Calculated properties

Task: estimate the CCSD(T)//PBE0-D3(BJ) result for the gas-phase reaction Cu(thd) → Cu + thd (thd: 2,2,6,6-tetramethyl-3,5-heptanedionato) (remark: not checked against measurements; the program warned about an electronic state).
Answer: ΔH_diss(298 K) of the bond 365.1 kJ/mol